1. fluorinated monoclinic ZrO2(-111), with 18.0 F per nm², etch step *ZrF4 + HCl(g) → *ZrF4-Cl + H (on 1 O) (HCl splitting its H-Cl bond), at a site with one Zr that starts bonded to O at 1.97, O at 1.99, O at 2.24, F at 2.02, F at 2.07, F at 2.16 and F at 2.36 Å, 1.33 nm² cell: r2SCAN+rVV10 (remark: the product is barely a minimum; the surface is metastable, as it has a lower form) new Zr-Cl bond length in the product 2.50 Å
2. the reaction 20 Mo(s) + Mo((CH3)3CN)2Cl2(g) → MoCl2(s) + 8 Mo2C(s) + 2 Mo2N(s) + 9 H2(g): RPBE//rev-vdW-DF2 (remark: this method missed its lab check, putting depositions too far uphill) reaction energy (electronic) 0.10 eV, Δ_rG at 200 °C, p_i = 1 bar for every gas -6.28 eV, Δ_rG at 300 °C, p_i = 1 bar for every gas -7.16 eV, Δ_rG at 400 °C, p_i = 1 bar for every gas -8.07 eV